OH-terminated a-MoO₃ (4.1 OH/nm²) as a model for molybdenum native oxide, reaction Hf(NO3)4 → Hf(NO3)3* + NO3*, at a gas pressure of 10 Pa, in a 1.46 nm² simulation cell by transition-state theory on ωB97M-V//r²SCAN+rVV10 (remark: r2SCAN+rVV10 missed its lab check on sticking probabilities; a higher saddle may lie on the way; an unconfirmed saddle; an upper limit; one patch of a glass that a learned potential made; with estimated vibrations) -> log10 of the rate constant of the reaction from the adsorbed state in s⁻¹ (250 °C) 0.6
amorphous SiO₂ with 4.1 OH groups/nm², O atom (in C4H11OSi; bonded to C and Si; accepting an H bond from O) of the adsorbed product of the step O-H* + SiMe3(OEt) → O-SiMe2(OEt)* + CH4, θ = 0.69 nm⁻² by PBEsol ΔSCF on r²SCAN+rVV10 geometries (remark: its lab check passed, but had no case like this; one small patch, and a learned potential made the glass; the surface is metastable, as it has a lower form; the product may have lower forms) -> core-level O 1s binding energy (from the vacuum level of the adsorbate-free surface, calibrated to one measured line) 538.02 eV, core-level O 1s binding-energy shift (relative to the substrate's own line) -0.14 eV
t-ZrO₂ (112) slab in vacuum (P42/nmc, 6 cation layers), indexing cell: 3.6 × 3.6 × 5.2 Å, adsorbates: none, symmetry: constrained by one-shot HSE06 on r²SCAN+rVV10 orbitals and geometries (remark: this method missed its lab check; keeps its phase only while its symmetry is held; the k-mesh can miss a band edge) -> ionisation energy (from the bulk band edge, mean of both faces) 7.02 eV
NH₃ on Si₀.₅Ge₀.₅(100) whose Si–Ge dimers carry OH on Si and H on Ge, alternating sides along the row, adsorbed without dissociation, 0.82/nm² by ωB97M-V//r²SCAN+rVV10 (remark: not checked against measurements; one random arrangement of the alloy) -> adsorption energy (negative if bound) -0.63 eV
Ge–N bond cleavage in Ge(OH)₃-NHGe(OH)₃ (a cluster model of an oxidized germanium nitride surface) by HF in aqueous solution, 3 additional explicit water molecules, 1 M etchant, associative pathway, not the lowest path found by ωB97M-V/C-PCM//B3LYP-D4 (remark: this method missed its lab check) -> Gibbs energy barrier at 25 °C (largest rise from the reactants or any minimum reached first) 43.0 kJ/mol
gas-phase reaction TeH(OSiMe3) → TeH + OSiMe3 by r²SCAN-D4//PBE0-D3(BJ) (remark: not checked against measurements; spin-orbit coupling is treated only roughly) -> bond dissociation enthalpy at 298 K 240.4 kJ/mol
heavily doped Ge (Fd-3m) with Sn substituting for 1.56% of the host atoms (6.8×10²⁰ cm⁻³), neutral dopants in a periodic supercell, undoped r2SCAN lattice parameters, without SOC, CBM taken at L by r2SCAN (remark: the same calculation in HSE06 missed its lab check; other states lie between the host-like edges; the band edge that is followed isn't the host's outermost in this method) -> calculated change in the band gap on doping (between the host-like band edges) -0.002 eV
amorphous InGaO_x (In/Ga = 3/1), O atom (bonded to 3 In; 3.14 Å from the defect) at an O vacancy (charge 0; the missing O was bonded to 2 In and 2 Ga; nearest metals Ga at 1.8 Å, In at 1.9 Å, Ga at 2.2 Å, In at 2.7 Å and Ga at 3.3 Å) by r2SCAN (remark: such values missed their lab check; a learned potential made the glass; it may ionize in a larger cell) -> quadrupole coupling C_Q of ¹⁷O -3.51 MHz, field-gradient asymmetry η 0.60
hexagonal lanthanum sesquioxide (space group P3̄m1), Vac_O-Vac_O, charge -3, spin 3/2, on the O site with 4 La at a mean 2.39 Å and the O site with 4 La at a mean 2.39 Å, about C2h symmetry, nucleus: O with 4 La at 2.35 to 2.45 Å, 4.59 Å from the atom with the most spin, mean of 2 alike by DD-PBE0 on HSE06 geometries (remark: the ground state is unsure; the sign means little, as η is near 1) -> quadrupole coupling eQVzz/h of ¹⁷O -0.66 MHz
zirconium (space group P6₃/mmc), Ni dissolved by PBEsol on r²SCAN geometries (remark: the same calculation in r2SCAN missed its lab check) -> equilibrium activation energy of diffusion as an interstitial, from its most stable site 0.44 eV
amorphous In-Ga-Zn oxide (In:Ga:Zn = 2:1:1), H atom (neighbours Zn at 1.73 Å (which has 3 O), In at 1.95 Å (4 O), In at 2.28 Å (5 O); nearest O at 2.87 and 2.89 Å) at an O vacancy holding one H (charge -1; as H on metal; the missing O was bonded to 3 In and 1 Zn; nearest metals Zn at 1.9 Å, In at 2.2 Å, In at 2.2 Å, In at 2.8 Å and Zn at 3.5 Å) by LAK on r²SCAN geometries (remark: such values missed their lab check, which had only other elements; a learned potential made the glass; it may ionize in a larger cell; metals trap two of the electrons, and in HSE06 such forms are almost never as stable as charge +1) -> quadrupole coupling C_Q of ²H 0.041 MHz, field-gradient asymmetry η 0.65
the reaction C2H2* → 2 CH* on Ir(111) precovered with 7.8 CH per nm², 1.03 nm² cell by optB88-vdW//rev-vdW-DF2 (remark: the same calculation in rev-vdW-DF2 missed its lab check on clean surfaces' barriers; the barrier may be too high, as the path starts above the reactants' lowest state; the clean surface's value is doubtful) -> energy of the transition state less that on the clean surface, both relative to the gas 1.40 eV
amorphous InGaZnO4, Zn atom (bonded to 5 O; 2.67 Å from the defect) at interstitial H (charge +1; as a hydroxyl; nearest metals Ga at 2.4 Å, Ga at 2.7 Å, Zn at 2.7 Å, Ga at 2.8 Å and Ga at 3.2 Å) by LAK on r²SCAN geometries (remark: such values missed their lab check; a learned potential made the glass; includes a lasting rearrangement of the glass) -> quadrupole coupling C_Q of ⁶⁷Zn -11.3 MHz
CH₃CH(CH₃)CH₃ adsorbed on NiAl(110) exposing both Al and Ni atoms by RPBE//rev-vdW-DF2 (remark: the same calculation in rev-vdW-DF2 missed its lab check) -> adsorption energy (negative if bound) 0.23 eV, formation energy (against CH4(g) and H2(g)) 2.59 eV
gas-phase reaction GaH3(CO) → GaH3 + CO by a collision-limit estimate on CCSD(T)//PBE0-D3(BJ) (remark: not checked against measurements) -> log10 of an upper bound on the high-pressure rate constant in s⁻¹ (200 °C) 12.8
AlN(0001), with NH2 on three in four of the top Al atoms and NH3 on the rest, after replacing 6.0 NH2 per nm² by Br, 1.00 nm² cell by r²SCAN+rVV10 (remark: a rebuilt layer, which a real surface needn't reach; the polar slab has an unscreened field) -> mean Bader charge before the modification (surface Al bonded to 1 Br of the added atoms) 2.50 e, mean Bader charge after the modification (surface Al bonded to 1 Br of the added atoms) 2.47 e, mean length of the intact back bonds to N before the modification (surface Al bonded to 1 Br of the added atoms) 1.897 Å, mean length of the intact back bonds to N after the modification (surface Al bonded to 1 Br of the added atoms) 1.867 Å
the gas-phase reaction PCl2(OSiMe3) → PCl2 + OSiMe3 by CCSD(T)//PBE0-D3(BJ) (remark: not checked against measurements) -> bond dissociation enthalpy at 298 K 431.8 kJ/mol
CH₃CH₂CH₂CH₂* → CH₃CH₂CH₂CH* + H* on the Al-terminated Al₃Ti(110) surface by optB88-vdW//rev-vdW-DF2 (remark: not checked against measurements) -> reaction energy (each species adsorbed separately) 0.25 eV
reaction Si2H6* → 2 SiH3* on Mo/Si-terminated tetragonal MoSi2(110) by r²SCAN+rVV10//rev-vdW-DF2 (remark: the same calculation in rev-vdW-DF2 missed its lab check; it probably has a faster way to split) -> energy of the transition state relative to the gas-phase reactant -1.85 eV
bixbyite In2O3 (space group Ia-3), Pt on In's site, on the 8a site with 6 O neighbours at a mean 2.18 Å by r2SCAN (remark: this charge state isn't settled) -> distance from the Pt atom to its nearest neighbour, O (charge +2) 2.01 Å, displacement of the Pt atom from the lattice site (charge +2) 0.00 Å, distance from the Pt atom to its nearest neighbour, O (charge +1) 2.04 Å, displacement of the Pt atom from the lattice site (charge +1) 0.01 Å
single Ni adatom at an A step (with a square microfacet) of Co(0001) by transition-state theory on r²SCAN+rVV10 with RPBE's prefactor (remark: this method missed its lab check on barriers) -> rate per path of descending the step by a hop (25 °C) 4.0 s⁻¹, rate per path of descending the step by a hop (100 °C) 960 s⁻¹, rate per path of descending the step by a hop (250 °C) 500000 s⁻¹, rate per path of descending the step by a hop (400 °C) 1.6e+07 s⁻¹
4-atom Ti cluster on bare TiN(111), ending in Ti, lowest-lying isomer found, unreacted with the support by RPBE (remark: the same calculation in r2SCAN+rVV10 missed its lab check; the slab's magnetism may be an artefact) -> energy per atom relative to the bulk metal 0.29 eV, binding energy per atom against free atoms (positive if bound) 4.53 eV, energy to split into adsorbed clusters of 2 and 2 atoms 1.10 eV
amorphous In-Ga-Zn oxide (In:Ga:Zn = 2:1:2), O atom (bonded to 1 In and 2 Ga at 1.83 to 2.14 Å), defect-free, quenched sample 3 by LAK on r²SCAN geometries (remark: such values missed their lab check; a learned potential made the glass; the sign means little, as η is near 1) -> quadrupole coupling C_Q of ¹⁷O 4.44 MHz
the aqueous cleavage of the Si-C bond of Si(OH)3-C(SiH3)3 (a cluster model of SiC or SiCO) by HF2⁻, 3 further explicit waters, etchant at 1 mol/L, associative path by PBE0-D3(BJ)/SMD//B3LYP-D4 (remark: this method missed its lab check; in ωB97M-V/SMD it lies below a neighboring minimum, so is no barrier from that side) -> Gibbs energy of the third transition state relative to the separated reactants (3 H transfers, 25 °C) 44.1 kJ/mol
CH₂NH* → CHNH* + H* on Si/Ti-terminated Ti₅Si₃(0001) by harmonic transition-state theory on RPBE//rev-vdW-DF2 (remark: its magnetic state may differ from rev-vdW-DF2's; the program warned about an electronic state) -> log10 of the forward rate constant in s⁻¹ (200 °C) 8.6, log10 of the forward rate constant in s⁻¹ (300 °C) 9.4, log10 of the forward rate constant in s⁻¹ (400 °C) 10.0, log10 of the backward rate constant in s⁻¹ (300 °C, per site at unit coverages) -3.5
the reaction cyclo[C(CH2CH3)CH(O)CHCHCHCH]* → cyclo[C(CH2CH2)CH(O)CHCHCHCH]* + H* on Ru(10-11) by r²SCAN+rVV10//rev-vdW-DF2 (remark: the same calculation in rev-vdW-DF2 missed its lab check) -> activation barrier from the adsorbed reactant 0.60 eV
extra Li atom in amorphous hydrogenated SiC (SiC:H) containing 42% H, charge state +1, averaged over cells by DD-PBE0 on r²SCAN geometries (remark: not checked against measurements; the glass is a bond-switching model) -> barrier to migrate 10 Å from its lowest site 0.57 eV
adsorption structure of MoCl₅ on bare, non-hydroxylated m-HfO₂(1̄11), adsorbed without dissociation, 0.76/nm² by r²SCAN+rVV10 (remark: at best metastable, as a reacted form is lower in r2SCAN+rVV10) -> deformation energy of the surface 2.14 eV, deformation energy of the adsorbate 1.76 eV, interaction energy of the deformed adsorbate and surface -7.49 eV, nonlocal dispersion term of the adsorption energy -0.69 eV, zero-point energy change on adsorption 0.03 eV, highest harmonic wavenumber of the adsorbate 429 cm-1
Nb(110) with 0.8 Br per nm² on its terrace, etch step *NbBr + *Br → NbBr2(g) (the Nb is an adatom, and takes Br from the terrace), 1.23 nm² cell by rev-vdW-DF2//r²SCAN+rVV10 (remark: not checked against measurements; its electronic state is in doubt; the open-shell product is less sure) -> reaction energy (to the separated products) 5.77 eV
GaAs (space group F-43m), C on As's site at the Ga core of the 90° Shockley partial, Burgers vector 1/6⟨112⟩, line along ⟨110⟩, glide plane (111), core structure: glide set, with the double-period reconstruction, one defect per 16.0 Å of line by r2SCAN (remark: not checked against measurements; includes the potential of a charged line, which depends on the cell) -> transition level above the bulk valence band (+1/-1, at the core) 0.63 eV
Ni3Si (space group Pm-3m), F trapped at a vacancy of Si, F next to 12 Ni by r²SCAN+rVV10 on rescaled r²SCAN geometries (remark: not checked against measurements; it has a very soft mode at the vacancy, so its vibrations are rough) -> binding energy of interstitial F to the vacancy (positive if they attract, with zero-point energy from r2SCAN) 3.10 eV
fluorinated α-Al2O3(0001), with 15.3 F per nm², reaction AlH* + F* + SiH4(g) → AlH2* + SiH3F(g) at a top Al atom (originally bonded to 3 O and 3 F), 1.37 nm² cell by rev-vdW-DF2//r²SCAN+rVV10 (remark: not checked against measurements) -> reaction energy of the ligand's uptake 0.90 eV